Computed values

formula  case  functional  remark  isotropic value of the ⁶⁷Zn hyperfine A tensor [MHz]  principal value of A(⁶⁷Zn) with the smallest magnitude [MHz]  ⁶⁷Zn HFC tensor principal value of intermediate magnitude [MHz]  largest-magnitude principal component of the zinc-67 hyperfine interaction [MHz]
amorphous In-Zn-O with In:Zn = 1:2  Zn atom (neighbours O at 1.94, 1.99, 2.06 and 2.24 Å; H at 1.66 Å; nearest metal Zn at 2.76 Å; 1.66 Å from the defect) at interstitial H (charge 0; as H on metal; nearest metals Zn at 1.7 Å, Zn at 1.8 Å, In at 2.8 Å, Zn at 2.9 Å and Zn at 3.3 Å)  LAK on r²SCAN geometries  a learned potential made the glass; the structure isn't a minimum in HSE06; the isotropic part lacks core polarization; this form is never the stable one in HSE06  -17.6  -4.6  -16.5  -31.8
amorphous mixed oxide of indium, gallium and zinc in the atomic proportions 1:1:4  Zn atom (neighbours O at 1.91, 1.99, 2.19, 2.22 and 2.39 Å; H at 2.02 Å; nearest metal Ga at 2.83 Å; 2.02 Å from the defect) at interstitial H (charge 0; as H on metal; nearest metals Zn at 1.7 Å, Zn at 2.0 Å, Zn at 3.0 Å, Zn at 3.2 Å and In at 3.3 Å)  LAK on r²SCAN geometries  a learned potential made the glass; the structure isn't a minimum in HSE06; the isotropic part lacks core polarization; this form is never the stable one in HSE06  -31.0  -24.6  -29.7  -38.7